Relaxed structures from a DFT study of an O vacancy near the interface of HfO2/SiO2 on Si(110)

They can include metastable forms and reference structures, such as a clean host or a free molecule. Learned potentials proposed many of the starting structures, and made any amorphous part.

A periodic cell (H4Hf34O129Si122, charge +2), relaxed in r2SCAN:
289
Lattice="10.8885 0 0 0 11.549 0 -0.6497 0.8591 35.8661" pbc="T T T"
Si 2.357 5.847 0.192
Si 7.975 5.969 0.213
Si 6.648 7.933 0.225
Si 6.711 3.926 0.285
Si 1.142 7.898 0.335
Si 2.509 9.846 0.27
Si 7.851 9.99 0.296
Si 2.536 2.104 0.412
Si 6.448 0.326 0.491
Si 8.042 2.01 0.49
Si 1.063 3.918 0.492
Si 1.181 0.198 0.551
Si 3.874 5.926 2.081
Si 5.298 4.028 2.218
Si 9.277 5.935 2.222
Si 5.252 7.866 2.162
Si 3.843 9.762 2.222
Si 9.263 9.813 2.234
Si 3.87 2.142 2.329
Si 10.655 7.878 2.268
Si 10.695 0.134 2.424
Si 5.126 0.172 2.371
Si 9.367 2.062 2.394
Si 10.638 4.012 2.4
Si 2.518 5.938 4.1
Si 6.554 7.842 4.14
Si 6.571 0.143 4.223
Si 2.474 2.111 4.228
Si 7.914 2.076 4.237
Si 6.588 4.024 4.185
Si 7.941 5.943 4.163
Si 1.117 7.844 4.192
Si 2.495 9.747 4.173
Si 7.921 9.763 4.176
Si 1.175 0.14 4.277
Si 1.135 4.039 4.274
Si 3.854 2.081 6.128
Si 5.203 4.008 6.094
Si 3.833 5.923 6.081
Si 9.279 5.93 6.101
Si 5.204 7.833 6.075
Si 10.656 7.837 6.125
Si 3.86 9.757 6.095
Si 9.279 9.758 6.112
Si 5.2 11.694 6.13
Si 10.64 11.69 6.128
Si 9.287 2.076 6.161
Si 10.643 4.012 6.189
Si 2.483 2.069 8.046
Si 6.544 3.989 8.025
Si 7.902 5.913 8.005
Si 1.136 7.838 8.041
Si 6.527 7.825 8.014
Si 7.887 9.749 8.032
Si 2.49 9.758 8.016
Si 1.138 11.684 7.998
Si 7.906 2.071 8.086
Si 1.119 3.983 8.117
Si 2.487 5.9 8.053
Si 6.542 11.693 8.062
Si 10.598 11.674 9.831
Si 9.322 5.908 9.872
Si 5.152 7.819 9.939
Si 10.643 7.835 9.943
Si 9.263 9.753 9.94
Si 9.288 2.047 10.011
Si 3.789 2.072 10.007
Si 5.204 3.955 9.967
Si 3.823 5.865 10.02
Si 3.808 9.758 9.971
Si 5.158 11.691 9.974
Si 10.638 3.984 10.058
Si 7.971 5.901 11.744
Si 1.009 11.692 11.719
Si 6.74 3.931 11.768
Si 6.622 7.805 11.762
Si 2.356 9.764 11.848
Si 2.316 2.087 11.885
Si 1.127 7.769 11.854
Si 7.908 9.775 11.876
Si 6.503 11.68 11.896
Si 7.976 1.961 11.99
Si 2.464 5.866 11.992
Si 0.955 3.986 12.117
Si 5.296 3.992 13.523
Si 5.293 7.947 13.648
Si 3.848 9.735 13.627
Si 3.777 2.214 13.675
Si 10.616 7.718 13.706
Si 9.361 9.655 13.742
Si -0.24 11.673 13.676
Si 4.992 11.77 13.704
Si 4.009 5.919 13.8
Si 9.135 5.907 13.752
Si 9.097 1.841 14.128
Si 10.345 3.93 14.113
O 1.152 11.858 14.623
H 8.147 6.131 14.852
O 6.138 8.473 14.975
H 5.734 11.806 14.975
O 3.311 9.274 15.15
O 3.252 2.707 15.211
O 5.607 3.888 15.201
O 0.455 7.762 15.218
O 8.647 9.275 15.204
O 3.468 5.415 15.322
O 8.11 1.431 15.451
O 0.196 4.19 15.61
Si 4.091 3.98 15.852
Si 7.222 9.149 15.944
Si 1.232 11.512 16.181
O 0.234 10.243 16.342
O 6.93 10.682 16.426
Si 0.516 8.661 16.532
Si 7.646 0.56 16.749
Si 3.141 9.551 16.707
O 2.672 11.111 16.805
O 0.723 1.2 17.036
Si -0.101 4.497 17.143
O 1.979 8.542 17.224
O 7.201 8.187 17.251
O 9.39 5.322 17.378
O 4.097 3.911 17.463
O 10.336 8.247 17.668
O 8.921 11.864 17.728
O 6.546 1.292 17.761
O 4.322 9.371 17.79
O 1.07 5.36 17.873
O 10.545 3.192 18.071
Si 0.612 1.955 18.42
Si 8.65 5.569 18.759
O 7.049 5.699 18.776
O 2.05 2.429 19.069
Hf 7 7.957 19.14
Si 10.396 8.05 19.244
Si 6.086 0.932 19.273
Hf 3.727 3.819 19.361
Si 1.325 5.735 19.441
O 9.033 7.096 19.397
Si 4.333 9.773 19.364
O 5.19 11.142 19.449
O 7.854 9.639 19.506
Hf 9.103 11.186 19.541
O 0.086 1.034 19.684
O 2.904 5.67 19.712
O 0.779 7.231 19.769
O 5.219 2.211 19.873
O 8.876 4.566 20.038
O 5.128 8.44 20.003
O 10.361 9.428 20.116
O 2.981 9.98 20.206
O 7.384 0.645 20.262
O 0.537 4.721 20.421
O 5.037 4.935 20.578
Hf 6.996 4.724 20.833
Hf 1.755 1.526 21.066
O 6.789 6.753 21.082
O 3.093 3.048 21.193
Hf 4.612 6.834 21.487
O 9.36 11.417 21.568
O 3.316 0.56 21.803
Hf 4.694 2.194 22.025
Hf 10.222 4.959 21.98
O 6.492 3.173 22.081
O 3.144 8.063 22.062
O 0.875 11.234 22.141
O 9.749 7.296 22.156
Hf 10.188 9.455 22.247
Hf 2.637 10.1 22.196
O 8.041 9.2 22.365
Hf 7.522 11.207 22.517
O 8.117 5.137 22.581
O 5.699 12.06 22.659
O 1.166 2.201 22.855
O 9.672 3.157 22.881
O 3.611 5.724 22.905
Hf 7.851 7.238 22.855
O 0.801 5.547 23.039
O 5.747 7.592 23.126
O 1.05 8.86 23.089
Hf 10.313 1.05 23.228
O 8.262 1.233 23.523
Hf 1.924 7.06 23.537
O 3.875 2.958 23.798
Hf 7.712 3.225 23.756
O 3.987 10.145 23.781
O 9.535 10.629 23.838
O 6.128 4.796 24.456
O 6.682 10.384 24.468
Hf 4.146 4.859 24.603
Hf 4.977 8.59 24.684
Hf 5.117 11.83 24.679
O 6.22 1.996 24.795
Hf 2.02 2.358 24.806
O 8.439 6.922 24.802
O 3.458 7.34 24.9
O 0.291 1.164 25.028
O 3.272 0.847 25.335
O 2.196 4.327 25.331
O 0.804 6.812 25.396
O 8.093 3.656 25.695
Hf 8.47 10.438 25.684
O 5.961 7.186 26.034
Hf 7.254 5.578 26.09
O 10.087 9.297 26.055
Hf 9.964 7.386 26.175
O 8.957 12.107 26.468
O 4.706 9.399 26.613
O 3.978 5.517 26.665
O 5.532 11.89 26.689
Hf 6.587 2.443 26.767
O 1.681 2.097 26.93
Hf 1.837 5.716 26.896
Hf 0.024 12.14 27.099
O 4.513 2.64 27.186
O 7.5 9.656 27.193
O 6.316 4.386 27.405
O 8.7 6.215 27.358
O 1.828 10.935 27.448
Hf 3.368 0.877 27.504
Hf 4.535 7.456 27.496
O 0.235 4.692 27.619
O 2.537 7.648 27.617
O 0.009 7.415 28.017
Hf 5.887 10.289 28.055
Hf 1.171 9.112 28.288
O -0.356 1.817 28.514
Hf 4.509 4.247 28.454
O 2.561 4.586 28.516
O -0.482 10.514 28.465
O 6.886 1.852 28.586
Hf 1.108 3.1 28.793
O 4.968 6.149 29.032
O 5.374 8.609 28.995
Hf 9.836 5.701 29.05
O 4.423 11.526 29.056
O 2.715 1.868 29.305
O 8.004 11.366 29.542
O 8.307 4.661 29.766
Si 9.472 10.681 29.8
Si 7.352 1.251 29.999
O 1.744 9.009 30.093
O 0.255 4.403 30.181
O 4.769 3.348 30.302
O 9.092 9.215 30.25
O 9.779 6.834 30.641
Hf 4.167 1.212 30.705
O 8.416 2.236 30.672
Hf 5.36 7.242 30.707
O -0.533 11.508 30.848
O 6.096 0.963 30.961
Si 8.216 3.786 31.124
O 7.234 7.527 31.064
Si 8.78 7.961 31.207
O 3.99 8.438 31.388
Si 2.392 8.501 31.519
O 0.421 2.328 31.595
Si 5.224 4.061 31.745
O 4.832 5.603 31.735
Si 0.091 3.918 31.754
O 6.822 3.934 31.916
O 1.813 7.036 31.883
Si -0.245 0.912 32.116
O 9.432 4.138 32.149
O 3.315 11.757 32.137
O 4.418 3.025 32.739
O 1.153 4.664 32.697
O 9.024 8.427 32.725
O 1.972 9.514 32.683
O 9.261 1.118 32.908
O 0.864 11.803 33.057
Si 1.29 6.225 33.184
Si 2.272 11.03 33.159
O -0.203 6.65 33.59
Si 9.566 7.706 34.059
Si 4.315 2.993 34.403
Si 8.92 1.115 34.49
O 2.259 6.459 34.469
O 2.721 10.951 34.712
O 8.376 6.904 34.798
O 8.122 11.294 34.843
O 4.997 1.628 34.943
O 8.109 2.462 34.896
O 2.766 3.013 34.854
O 5.085 4.355 34.853
H 5.087 8.768 34.904
O 10.242 8.837 34.986
O -0.54 1.185 35.194
H -0.529 4.631 35.21

A periodic cell (H4Hf34O129Si122, charge +2), relaxed in r2SCAN:
289
Lattice="10.8885 0 0 0 11.549 0 -0.6497 0.8591 35.8661" pbc="T T T"
Si 2.369 5.84 0.176
Si 7.983 5.977 0.209
Si 6.656 7.939 0.232
Si 6.724 3.928 0.283
Si 1.158 7.895 0.33
Si 2.514 9.85 0.264
Si 7.861 9.994 0.302
Si 2.54 2.106 0.423
Si 1.183 0.2 0.542
Si 6.459 0.333 0.491
Si 8.057 2.012 0.479
Si 1.069 3.92 0.497
Si 3.887 5.929 2.073
Si 5.314 4.033 2.22
Si 9.287 5.943 2.219
Si 5.261 7.873 2.167
Si 3.853 9.77 2.218
Si 9.275 9.816 2.239
Si 3.884 2.148 2.333
Si 10.67 7.882 2.266
Si 10.703 0.14 2.421
Si 5.14 0.178 2.373
Si 9.378 2.069 2.389
Si 10.646 4.02 2.404
Si 2.535 5.946 4.097
Si 6.566 7.851 4.148
Si 6.587 0.152 4.223
Si 2.488 2.12 4.23
Si 7.929 2.084 4.236
Si 6.603 4.033 4.187
Si 7.954 5.954 4.163
Si 1.133 7.852 4.19
Si 2.509 9.757 4.173
Si 7.935 9.77 4.182
Si 1.188 0.149 4.274
Si 1.149 4.049 4.275
Si 5.217 0.158 6.129
Si 10.656 0.152 6.13
Si 3.87 2.094 6.128
Si 5.221 4.019 6.097
Si 3.851 5.935 6.081
Si 9.295 5.943 6.101
Si 5.22 7.846 6.088
Si 10.674 7.849 6.125
Si 3.875 9.77 6.096
Si 9.295 9.768 6.117
Si 9.305 2.089 6.16
Si 10.66 4.025 6.191
Si 2.499 2.084 8.046
Si 6.564 4.004 8.03
Si 7.919 5.932 8.007
Si 6.543 7.84 8.032
Si 1.156 7.854 8.04
Si 2.51 9.773 8.019
Si 7.905 9.763 8.039
Si 1.155 11.697 8.003
Si 7.929 2.085 8.089
Si 1.138 4.001 8.119
Si 2.508 5.917 8.055
Si 6.562 11.709 8.056
Si 10.623 11.684 9.844
Si 9.339 5.936 9.873
Si 10.668 7.859 9.945
Si 9.28 9.769 9.949
Si 3.807 2.088 10.004
Si 9.317 2.065 10.014
Si 5.223 3.972 9.97
Si 3.842 5.885 10.025
Si 5.176 7.838 9.969
Si 3.834 9.776 9.973
Si 5.183 11.708 9.968
Si 10.652 4.012 10.055
Si 7.988 5.928 11.746
Si 1.04 11.693 11.733
Si 6.761 3.954 11.771
Si 6.636 7.827 11.813
Si 2.309 2.114 11.863
Si 1.153 7.804 11.858
Si 2.42 9.781 11.873
Si 7.934 9.79 11.897
Si 6.539 11.706 11.88
Si 8.005 1.986 11.991
Si 2.479 5.893 11.992
Si 0.965 4.017 12.111
Si 5.303 4.022 13.512
Si 3.767 2.255 13.635
Si 9.157 5.93 13.747
Si -0.238 7.735 13.717
Si 5.339 7.947 13.739
Si 3.934 9.779 13.658
Si -0.218 11.669 13.687
Si 5.022 11.847 13.667
Si 4.016 5.945 13.806
Si 9.373 9.662 13.778
Si 9.138 1.858 14.124
Si 10.36 3.954 14.106
O 1.16 11.813 14.656
H 5.756 0.474 14.926
H 8.173 6.151 14.851
O 6.168 8.338 15.138
O 3.243 2.72 15.18
O 5.603 3.893 15.19
O 0.539 7.746 15.204
O 8.64 9.299 15.237
O 3.358 9.381 15.177
O 3.464 5.423 15.316
O 8.184 1.459 15.478
O 0.178 4.228 15.618
Si 4.085 3.983 15.835
Si 7.224 9.197 15.998
Si 1.207 11.481 16.217
O 6.823 10.752 16.276
O 0.257 10.177 16.394
Si 0.609 8.602 16.546
Si 7.618 0.553 16.702
Si 3.187 9.611 16.738
O 2.645 11.144 16.882
O 0.618 1.161 17.036
Si -0.162 4.521 17.144
O 2.08 8.528 17.226
O 4.091 3.9 17.442
O 9.32 5.337 17.371
O 7.316 8.499 17.469
O 6.565 1.333 17.722
O 10.469 8.1 17.679
O 8.821 11.641 17.707
O 4.389 9.469 17.798
O 0.987 5.377 17.906
O 10.496 3.193 18.044
Si 0.584 1.972 18.394
Si 8.613 5.647 18.757
O 7.023 5.835 18.815
O 2.028 2.404 19.034
Si 6.127 1.008 19.245
Hf 3.752 3.824 19.346
Si 10.467 8.019 19.267
Hf 7.049 8.077 19.325
O 9.048 7.151 19.415
Si 4.377 9.84 19.376
Si 1.289 5.651 19.485
O 5.303 11.173 19.498
Hf 9.23 11.185 19.539
O 0.012 1.059 19.657
O 2.873 5.62 19.688
O 5.238 2.251 19.852
O 0.75 7.134 19.904
O 8.857 4.609 20.015
O 5.134 8.493 20.03
O 10.412 9.456 20.024
O 7.786 9.736 20.12
O 7.469 0.772 20.196
O 3.014 10.07 20.178
O 0.551 4.557 20.425
O 5.045 4.982 20.57
Hf 6.997 4.781 20.865
Hf 1.731 1.544 21.061
O 6.817 6.819 21.138
O 3.087 3.063 21.152
Hf 4.597 6.859 21.524
O 9.369 11.393 21.575
O 3.288 0.614 21.852
Hf 10.181 4.713 21.962
O 3.115 8.07 21.997
O 0.892 11.275 22.048
Hf 4.647 2.242 22.057
O 6.479 3.191 22.071
Hf 7.388 11.191 22.107
O 9.666 7.539 22.153
Hf 2.616 10.108 22.171
Hf 10.197 9.519 22.321
O 8.169 5.157 22.56
O 5.646 12.045 22.588
O 1.104 2.263 22.806
O 3.529 5.716 22.841
O 9.541 3.002 22.866
Hf 7.873 7.282 22.924
O 8.05 9.381 22.863
O 0.614 5.594 23.002
O 1.082 8.874 23.052
Hf 10.299 0.988 23.247
O 5.721 7.587 23.15
O 8.163 0.975 23.461
Hf 1.866 7.04 23.497
O 3.845 3.02 23.782
Hf 7.627 3.064 23.777
O 3.877 10.103 23.785
O 9.99 10.664 23.977
O 6.08 4.742 24.451
Hf 4.105 4.965 24.609
O 6.38 10.247 24.612
Hf 5.017 11.77 24.62
Hf 4.958 8.6 24.722
O 6.174 1.916 24.764
Hf 1.991 2.418 24.796
O 8.421 6.743 24.798
O 3.433 7.234 24.849
O 0.241 1.347 25.035
O 3.187 0.857 25.272
O 2.174 4.388 25.308
O 0.8 6.834 25.368
Hf 8.367 10.434 25.447
O 8.021 3.569 25.683
O 5.935 7.145 26.033
O 9.811 9.154 25.981
Hf 7.21 5.499 26.094
Hf 9.913 7.286 26.163
O 8.934 12.052 26.32
O 3.959 5.515 26.697
O 4.624 9.342 26.659
O 5.352 11.88 26.659
Hf 6.477 2.379 26.762
O 1.671 2.118 26.911
Hf 1.813 5.757 26.903
Hf -0.053 12.139 27.028
O 7.449 9.833 27.098
O 4.445 2.636 27.185
O 6.284 4.316 27.433
O 8.64 6.166 27.377
O 1.771 10.917 27.389
Hf 3.307 0.85 27.463
Hf 4.543 7.435 27.534
O 0.201 4.707 27.587
O 2.538 7.647 27.641
O 0.005 7.393 27.99
Hf 5.851 10.299 28.031
Hf 1.15 9.103 28.287
O -0.416 1.818 28.441
O -0.515 10.498 28.408
O 6.853 1.687 28.527
Hf 4.456 4.236 28.464
O 2.512 4.595 28.52
Hf 1.075 3.081 28.74
Hf 9.808 5.669 29.05
O 5.455 8.58 28.991
O 4.349 11.501 29.041
O 4.965 6.118 29.062
O 2.666 1.862 29.289
O 7.983 11.289 29.594
O 8.276 4.638 29.769
Si 9.474 10.644 29.77
Si 7.321 1.184 29.984
O 1.721 9.012 30.095
O 0.216 4.351 30.159
O 9.17 9.157 30.214
O 4.738 3.329 30.305
O 8.376 2.2 30.622
Hf 4.119 1.188 30.671
O 9.791 6.781 30.656
Hf 5.388 7.227 30.713
O -0.529 11.491 30.807
O 6.051 0.936 30.935
Si 8.193 3.741 31.111
O 7.261 7.524 31.08
Si 8.813 7.938 31.202
O 3.985 8.412 31.344
Si 2.391 8.479 31.504
O 0.419 2.29 31.602
Si 0.074 3.878 31.737
Si 5.212 4.039 31.745
O 4.855 5.59 31.745
O 6.807 3.879 31.916
O 1.807 7.015 31.868
Si -0.255 0.873 32.095
O 9.413 4.079 32.137
O 3.284 11.746 32.122
O 1.13 4.645 32.672
O 9.064 8.434 32.711
O 2.001 9.475 32.694
O 4.4 3.028 32.753
O 9.249 1.085 32.889
O 0.833 11.736 33.042
Si 2.261 11.004 33.15
Si 1.283 6.202 33.167
O -0.204 6.633 33.594
Si 9.579 7.708 34.053
Si 4.313 2.998 34.41
Si 8.93 1.108 34.476
O 2.256 6.432 34.453
O 2.716 10.954 34.704
O 8.375 6.922 34.788
O 8.118 2.454 34.886
O 2.766 3.018 34.866
O 5.085 4.358 34.865
H 5.091 8.777 34.914
O 8.14 11.288 34.854
O 4.997 1.633 34.952
O -0.631 8.834 34.984
O -0.524 1.197 35.172
H -0.525 4.627 35.218

A periodic cell (H4Hf34O129Si122, charge +1, net moment 1 μB), relaxed in r2SCAN:
289
Lattice="10.8885 0 0 0 11.549 0 -0.6497 0.8591 35.8661" pbc="T T T"
Si 2.374 5.847 0.168
Si 7.99 5.979 0.221
Si 6.662 7.942 0.227
Si 6.73 3.936 0.292
Si 1.163 7.903 0.331
Si 2.525 9.854 0.256
Si 7.861 10.002 0.289
Si 2.542 2.115 0.414
Si 1.188 0.205 0.528
Si 6.458 0.343 0.479
Si 8.064 2.015 0.464
Si 1.071 3.929 0.491
Si 3.889 5.934 2.068
Si 5.316 4.037 2.224
Si 9.293 5.949 2.227
Si 5.264 7.878 2.162
Si 3.855 9.776 2.216
Si 9.278 9.822 2.228
Si 3.885 2.153 2.326
Si 10.676 7.889 2.267
Si 10.713 0.142 2.413
Si 5.143 0.184 2.364
Si 9.385 2.07 2.376
Si 10.651 4.024 2.4
Si 2.537 5.95 4.092
Si 6.568 7.856 4.143
Si 6.59 0.157 4.214
Si 2.49 2.123 4.223
Si 7.935 2.088 4.224
Si 6.607 4.036 4.186
Si 7.956 5.958 4.164
Si 1.137 7.857 4.19
Si 2.514 9.761 4.171
Si 7.939 9.775 4.172
Si 1.191 0.152 4.27
Si 1.152 4.052 4.271
Si 5.221 0.162 6.12
Si 10.658 0.154 6.125
Si 3.872 2.096 6.12
Si 5.224 4.022 6.093
Si 3.853 5.938 6.075
Si 9.297 5.947 6.099
Si 5.222 7.849 6.083
Si 10.676 7.853 6.123
Si 3.878 9.773 6.092
Si 9.296 9.771 6.11
Si 9.307 2.092 6.153
Si 10.662 4.029 6.187
Si 2.5 2.086 8.035
Si 6.566 4.006 8.024
Si 2.51 5.919 8.049
Si 7.92 5.935 8.003
Si 6.543 7.842 8.029
Si 1.157 7.856 8.036
Si 2.512 9.776 8.014
Si 7.905 9.765 8.031
Si 1.155 11.698 7.997
Si 6.564 11.711 8.049
Si 7.932 2.087 8.084
Si 1.138 4.004 8.116
Si 10.622 11.682 9.837
Si 9.341 5.939 9.867
Si 10.671 7.862 9.94
Si 9.279 9.769 9.941
Si 3.805 2.089 9.99
Si 9.319 2.066 10.011
Si 5.223 3.973 9.961
Si 3.842 5.885 10.02
Si 5.176 7.84 9.966
Si 3.833 9.777 9.967
Si 5.182 11.709 9.957
Si 10.653 4.015 10.055
Si 7.984 5.93 11.734
Si 1.036 11.689 11.727
Si 2.295 2.115 11.836
Si 6.764 3.952 11.756
Si 6.634 7.829 11.811
Si 1.155 7.805 11.853
Si 2.425 9.782 11.872
Si 7.939 9.789 11.891
Si 6.542 11.704 11.864
Si 8.004 1.983 11.985
Si 2.478 5.893 11.987
Si 0.956 4.02 12.117
Si 5.295 4.021 13.485
Si 3.758 2.255 13.593
Si 5.024 11.858 13.645
Si 9.149 5.933 13.736
Si -0.234 7.728 13.714
Si 5.348 7.949 13.747
Si 3.947 9.786 13.655
Si -0.22 11.673 13.682
Si 4.019 5.947 13.798
Si 9.38 9.661 13.776
Si 9.126 1.85 14.127
Si 10.328 3.949 14.111
O 1.156 11.827 14.646
H 8.163 6.16 14.836
H 5.752 0.518 14.902
O 3.223 2.716 15.127
O 6.18 8.331 15.139
O 5.59 3.871 15.155
O 0.548 7.72 15.192
O 8.641 9.291 15.22
O 3.376 9.404 15.171
O 3.463 5.41 15.294
O 8.194 1.461 15.489
O 0.087 4.212 15.637
Si 4.073 3.96 15.811
Si 7.231 9.207 16.002
O 6.82 10.77 16.214
Si 1.193 11.474 16.208
O 0.267 10.15 16.34
Si 0.625 8.581 16.537
Si 7.619 0.544 16.711
Si 3.194 9.623 16.735
O 2.631 11.149 16.873
O 0.569 1.133 17.027
Si -0.271 4.493 17.169
O 2.101 8.52 17.199
O 4.075 3.844 17.403
O 9.211 5.287 17.413
O 7.339 8.559 17.479
O 6.562 1.316 17.723
O 10.5 8.093 17.677
O 8.806 11.598 17.712
O 4.394 9.485 17.79
O 0.872 5.37 17.897
O 10.428 3.146 18.048
Si 0.541 1.944 18.393
Si 8.557 5.677 18.817
O 6.981 5.919 18.819
O 1.991 2.366 19.01
Si 6.13 0.999 19.255
Hf 3.73 3.816 19.318
Si 10.468 8.014 19.27
Hf 7.037 8.096 19.348
O 9.039 7.193 19.392
Si 4.374 9.829 19.38
Si 1.223 5.602 19.474
O 5.301 11.163 19.498
O 2.804 5.56 19.589
Hf 9.208 11.171 19.567
O -0.018 1.03 19.657
O 5.23 2.232 19.852
O 0.721 7.096 19.918
O 5.128 8.492 20.025
O 10.411 9.456 20.017
O 8.833 4.718 20.114
O 7.47 0.77 20.2
O 7.771 9.748 20.225
O 3 10.043 20.167
O 0.523 4.493 20.419
O 4.999 5.007 20.445
Hf 1.72 1.52 21.047
Hf 6.886 4.799 20.961
O 3.074 3.045 21.12
O 6.906 6.918 21.119
Hf 4.702 6.824 21.565
O 9.362 11.386 21.601
O 3.284 0.593 21.832
Hf 4.635 2.217 22.023
Hf 10.145 4.677 21.959
O 0.894 11.263 22.033
O 6.451 3.163 22.119
O 3.197 8.071 22.096
Hf 7.381 11.15 22.132
O 9.646 7.567 22.161
Hf 2.618 10.075 22.17
Hf 10.2 9.518 22.346
O 8.183 5.135 22.644
O 5.643 12.037 22.584
O 1.103 2.253 22.792
O 3.5 5.692 22.833
O 9.519 2.961 22.863
O 0.585 5.604 22.975
Hf 7.88 7.241 22.955
O 1.089 8.845 23.023
O 8.1 9.414 23.011
O 5.785 7.652 23.19
Hf 10.304 0.977 23.251
O 8.164 0.917 23.508
Hf 1.879 7.011 23.482
O 3.856 2.994 23.764
Hf 7.628 3.057 23.81
O 3.839 10.125 23.813
O 10.082 10.674 24.016
O 6.098 4.686 24.534
Hf 4.129 4.951 24.572
O 6.331 10.264 24.616
Hf 4.981 11.786 24.601
Hf 4.926 8.611 24.712
O 6.189 1.895 24.81
Hf 1.984 2.432 24.769
O 8.436 6.667 24.841
O 3.442 7.191 24.874
O 0.226 1.402 25.039
O 3.151 0.87 25.261
O 2.2 4.397 25.285
O 0.809 6.835 25.378
Hf 8.352 10.442 25.372
O 8.044 3.533 25.722
O 9.727 9.109 25.941
Hf 7.214 5.476 26.136
O 5.961 7.141 26.051
Hf 9.91 7.259 26.175
O 8.942 12.047 26.293
O 5.265 11.858 26.642
O 4.005 5.487 26.697
O 4.614 9.33 26.658
Hf 6.504 2.336 26.787
O 1.681 2.147 26.899
Hf 1.86 5.758 26.867
Hf -0.075 12.154 27.006
O 7.435 9.917 27.073
O 4.475 2.617 27.224
Hf 3.284 0.851 27.445
O 8.641 6.164 27.424
O 1.764 10.917 27.363
O 6.347 4.249 27.512
Hf 4.564 7.437 27.522
O 0.22 4.754 27.581
O 2.543 7.633 27.638
O -0.026 7.447 28.025
Hf 5.835 10.335 28.001
Hf 1.169 9.104 28.285
O -0.421 1.844 28.418
O -0.495 10.519 28.407
O 6.854 1.407 28.478
Hf 4.474 4.242 28.453
O 2.527 4.606 28.514
Hf 1.087 3.097 28.703
O 5.456 8.599 28.98
O 4.304 11.493 29.045
Hf 9.836 5.688 29.059
O 5.006 6.125 29.053
O 2.648 1.874 29.294
O 8.298 4.65 29.775
Si 9.569 10.639 29.813
O 8.052 11.211 29.769
Si 7.331 1.105 29.995
O 1.782 9.026 30.088
O 0.23 4.333 30.16
O 4.754 3.324 30.302
O 9.397 9.132 30.267
Hf 4.11 1.186 30.643
O 8.354 2.195 30.562
O 9.821 6.732 30.723
Hf 5.439 7.259 30.677
O -0.409 11.512 30.812
O 6.042 0.921 30.935
O 7.315 7.601 31.008
Si 8.203 3.725 31.09
Si 8.877 7.938 31.209
O 4.028 8.409 31.369
Si 2.433 8.492 31.498
O 0.472 2.298 31.666
Si 0.089 3.877 31.737
Si 5.239 4.05 31.727
O 4.922 5.61 31.721
O 6.827 3.855 31.916
O 1.829 7.035 31.872
Si -0.202 0.878 32.12
O 9.422 4.036 32.131
O 3.289 11.775 32.134
O 1.129 4.669 32.675
O 9.044 8.425 32.738
O 2.031 9.486 32.69
O 4.408 3.075 32.758
O 9.271 1.072 32.874
O 0.85 11.735 33.108
Si 1.298 6.221 33.161
Si 2.288 11.01 33.158
O -0.178 6.66 33.621
Si 9.583 7.713 34.069
Si 4.316 3.027 34.402
Si 8.928 1.113 34.455
O 2.274 6.439 34.454
O 2.754 10.941 34.715
O 8.396 6.907 34.815
O 8.136 11.294 34.84
O 4.997 1.658 34.949
O 8.107 2.457 34.863
O 2.768 3.037 34.863
O 5.08 4.382 34.886
H 5.098 8.771 34.91
O 10.245 8.848 35.005
O -0.544 1.216 35.184
H -0.526 4.632 35.216
